originally bare monoclinic HfO2(-111) to which HCl has been added at 0.8 per nm², recoil ejection of HfCl from the surface, collective outward surface-normal recoil of 22.91 eV on HfCl with its co-shared ligands, 6 Hf-O and 2 Cl-Hf substrate bonds, Hf 1.82 Å below the highest atom, 1.31 nm² cell, 0 K, one trajectory, ejecta = kicked atoms and ligands that came along, less those that separated; r2SCAN molecular dynamics; kinetic energy of the departing fragment along the normal (at 112.3 fs) 4.76 eV; kinetic energy of the departing fragment along the normal (at 136.3 fs) 4.48 eV; kinetic energy of the departing fragment along the normal (at 161.8 fs) 3.54 eV; kinetic energy of the departing fragment along the normal (at 193.3 fs) 2.14 eV; kinetic energy of the departing fragment along the normal (at 232.3 fs) 1.74 eV; kinetic energy of the departing fragment along the normal (at 269.8 fs) 1.66 eV